We ran ωB97M-V//ωB97X-D3(BJ) on the gas-phase dissociation GaMe2(OPh) → GaMe2 + OPh (remark: not checked against measurements) and found that its bond dissociation energy at 0 K is 3.46 eV.